Simulation summary

DFT (PBEsol) run on Zr3CN in R32, neutral carbon-site vacancy, 30-atom cell, from the pure elements finished: formation energy = 1.6 eV
GFN1-xTB (tight binding) run on Cu (copper) in I4/mmm, neutral monovacancy, under -0.8% of biaxial strain in the (001) plane, 27-atom cell, from the pure elements (remark: doubtful: it relaxed to a cell whose proportions differ from the given one's by over 8%) finished: formation energy = 0.1 eV [experiment: Cu (Fm-3m): vacancy formation energy 1.17 eV (monovacancy, trapping model analysis, positron annihilation)]
DFT (r2SCAN) run on Al4Zr2C5 in R-3m, neutral carbon-site vacancy (next to 3 Al and 3 Zr), 44-atom cell, from the pure elements finished: formation energy = 1.2 eV
MACE-MPA-0 (machine-learned potential) run on Ga5AlN6 in P31m, neutral gallium-site vacancy (site 1 of 2), 36-atom cell, from the pure elements finished: formation energy = 6.3 eV
DFT (PBEsol) run on NbW3Se8 in Pmm2, neutral niobium-on-tungsten antisite (site 1 of 3), 24-atom cell, from the pure elements (remark: doubtful: it includes the strain energy of another functional's geometry) finished: formation energy = -0.9 eV
SevenNet-l3i5 (machine-learned potential) run on NaLiY2O4 in P2_1, neutral lithium-on-sodium antisite, 32-atom cell, from the pure elements finished: formation energy = -0.6 eV
DFT (r2SCAN) run on LaLuRh6B4 in P6/mmm, neutral lutetium-on-rhodium antisite, 36-atom cell, from the pure elements finished: formation energy = 1.5 eV
DFT (PBE) run on Al2NP in P3m1, neutral nitrogen-site vacancy, 36-atom cell, from the pure elements finished: formation energy = 3.4 eV
DFT (PBE) run on WZ aluminum arsenide, neutral interstitial arsenic, 36-atom cell, Al-rich finished: formation energy = 3.8 eV
r2SCAN+D3(BJ)-ATM run on α-quartz SiO2 in P3221, neutral O vacancy, 27-atom cell, O-rich (remark: doubtful: it includes the strain energy of another functional's geometry) finished: formation energy = 5.9 eV
SCAN run on SrAlGe in P-6m2, neutral strontium-site vacancy, 24-atom cell, from the pure elements (remark: doubtful: it includes the strain energy of another functional's geometry) finished: formation energy = 2.6 eV
AM05 run on Hf6O in P-31c, neutral H interstitial, 42-atom cell, Hf-rich (remark: doubtful: it includes the strain energy of another functional's geometry) finished: formation energy = -0.5 eV
DFT (PBE) run on CoAuSi2 in Pmn21, neutral Si-on-Au antisite, 32-atom cell, from the pure elements (remark: doubtful: it includes the strain energy of another functional's geometry) finished: formation energy = 0.6 eV
DFT (r2SCAN) run on HfTi2N3 in I4/mmm, neutral nitrogen-site vacancy (next to 1 Hf and 5 Ti), 30-atom cell, from the pure elements (remark: doubtful: it includes the strain energy of another functional's geometry) finished: formation energy = 3.5 eV
PW91 run on Pb2SSe in R-3m, neutral lead-site vacancy, 28-atom cell, from the pure elements (remark: doubtful: it includes the strain energy of another functional's geometry) finished: formation energy = 2.4 eV
DFT (PBEsol) run on SnO2 in I4/m, neutral Li interstitial, 36-atom cell, O-rich finished: formation energy = -2.2 eV
DFT (PBEsol) run on NaInSe2 in R-3m, neutral hydrogen interstitial, 28-atom cell, from the pure elements finished: formation energy = 1.1 eV
PET-OMat-S (machine-learned potential) run on BiF5 (bismuth pentafluoride) in I4/m, neutral bismuth-site vacancy, 24-atom cell, Bi-rich (remark: doubtful: it includes the strain energy of another functional's geometry) finished: formation energy = 11.3 eV
r2SCAN+D4 run on cubic Ag2O in Pn-3m, neutral H interstitial, 24-atom cell, O-rich finished: formation energy = -0.1 eV
PW91 run on CdZnSe2 in P-4m2, neutral zinc-on-cadmium antisite, 32-atom cell, from the pure elements (remark: doubtful: it includes the strain energy of another functional's geometry) finished: formation energy = -0.4 eV
DFT (PBE) run on Zr2CN in P4/mmm, neutral Zr vacancy (next to 6 N), 48-atom cell, from the pure elements finished: formation energy = 3.2 eV
DFT (PBE) run on Sn3Ge6Si in Cm, neutral Sn vacancy (site 3 of 3), 30-atom cell, from the pure elements finished: formation energy = 1.9 eV
DFT (r2SCAN) run on NaZnAs in P4/nmm, neutral sodium-on-arsenic antisite, under +2.25% of biaxial strain in the (001) plane, 24-atom cell, from the pure elements (remark: doubtful: it includes the strain energy of another functional's geometry) finished: formation energy = 3.3 eV
SevenNet-0 (machine-learned potential) run on HfZrO4 in P-4m2, neutral Zr vacancy, 24-atom cell, from the pure elements finished: formation energy = 15.3 eV
MACE-MPA-0 (machine-learned potential) run on cubic strontium chloride, neutral chlorine-site vacancy, 24-atom cell, Sr-rich finished: formation energy = -0.7 eV
DFT (PBEsol) run on VNbO4 in P2_1, neutral niobium-site vacancy, 36-atom cell, from the pure elements (remark: doubtful) finished: formation energy = 4.0 eV
DFT (PBE) run on Cd2Hg2SeTe3 in R3m, neutral cadmium-site vacancy (next to 4 Te), 32-atom cell, from the pure elements finished: formation energy = 2.3 eV
PET-OMat-S (machine-learned potential) run on Ge3Si3N8 in P31c, neutral Si vacancy, 28-atom cell, from the pure elements finished: formation energy = 11.4 eV
optB88-vdW run on BaHCl in P4/nmm, neutral Cl vacancy, 24-atom cell, from the pure elements (remark: doubtful: it includes the strain energy of another functional's geometry) finished: formation energy = 5.6 eV
DFT (PBE) run on cubic lutetium dihydride, neutral hydrogen-site vacancy, 24-atom cell, H-rich (remark: doubtful: it includes the strain energy of another functional's geometry) finished: formation energy = 1.4 eV
PET-OMAD-S+D3(BJ) (machine-learned potential) run on Ga4TeSe2S in P3m1, neutral interstitial gallium, 48-atom cell, from the pure elements finished: formation energy = 1.3 eV
SevenNet-0 (machine-learned potential) run on anatase HfO2 in I41/amd, neutral Hf vacancy, 30-atom cell, O-rich finished: formation energy = 6.2 eV